(110)Si/SiO2 structure (model no. 2), Si atom (bonded to 1 H at 1.45 Å and 3 O at 1.62 to 1.64 Å; 3.5 Å into the amorphous SiO2 from the interface) in a stack by r2SCAN ΔSCF on HSE06 geometries (remark: atoms' shifts narrowly missed their lab check; one small model of the interface; the frozen core made Si's shifts 12% too large in test molecules; includes this model's interface dipole) -> Si 2p core-electron binding energy shift (ΔCEBE), with the average inside the silicon set to zero 3.37 eV